DFT results

Within PBE0, InGaPSb in R3m is found to have a calculated band gap of 1.4 eV.